formula; symmetry; case; method; remark; result
GaAgSiSe4; I-4; point defect Al_Si, under the most favorable growth conditions for the defect; r²SCAN+rVV10 with HSE06 band edges; further charges may be stable; energy of defect formation with the Fermi level at the gap centre -0.14 eV
CrOCl; Pmmn; -; DFT-HSE06; -; calculated band gap of the monolayer 3.42 eV
MoLaO4; C2/c; lanthanum diffusion via vacancies, ion charge: 3, path: the easiest that leads in all three directions; r²SCAN+U on a learned potential's paths; -; activation energy for migration in all three dimensions 2.81 eV
Ca2MoO4; Pbca; (001) surface, ending in O over Ca; r²SCAN+U; -; half the trace of the surface stress tensor (tensile positive) 0.7 N/m
Sr3As2O8(10-11) surface; R-3m; terminated by half a plane of Sr, with Sr and O beneath, from the bulk band edges; DFT-HSE06; -; valence band maximum below the vacuum level 6.06 eV
B-Ta2O5; C2/c; interstitial Ta; r²SCAN with HSE06 band edges; further charges may be stable; photoluminescence linewidth at 300 K for recombination of a valence-band hole with the defect in charge state +3 0.61 eV
murdochite-type Ni6MnO8; Fm-3m; -; r²SCAN+U; -; magnetic moment 0.20 μB per atom
orthorhombic ZnSb; Pbca; point defect As_Sb, under the most favorable growth conditions for the defect; r²SCAN with HSE06 band edges; further charges may be stable; energy of defect formation with the Fermi level at the gap centre 0.36 eV
V2TiC(0 0 1) surface; Cmcm; V-terminated, with V beneath and, on the other side, TiC-terminated, with V beneath; DFT-r2SCAN; -; "average surface energy 2.87 J/m2; isotropic part of the mean tensile surface stress 3.4 N/m"
Hg0.629Mg0.371Te; F-43m; random alloy; r²SCAN+rVV10; -; enthalpy of formation -0.47 eV atom⁻¹
K2Zn(H2P2O7)2·2H2O; P-1; point defect Li_Zn; DFT-HSE06; -; "(−/+) defect level above the top of the valence band 1.32 eV; (−/+) defect level below the bottom of the conduction band 5.81 eV"
PdNiBa6(10-10) surface; P-31c; Ba4Pd-terminated, with Ba4Ni2 beneath; DFT-r2SCAN; -; half the trace of the surface stress tensor (tensile positive) 0.1 N/m